LAK on r2SCAN geometries predicts that an O atom (bonded to 2 In and 1 Ga; 3.41 Å from the defect) at an O vacancy holding one H (charge +1; as H on metal; the missing O was bonded to 3 In; nearest metals In at 2.0 Å, In at 2.2 Å, In at 2.3 Å, Ga at 3.2 Å and Zn at 3.6 Å) in low-density non-crystalline InGaZnO4 (mass density 4.75 g/cm³) (remark: such values missed their lab check; a learned potential made the glass) has an oxygen-17 quadrupolar coupling C_Q of 4.99 MHz.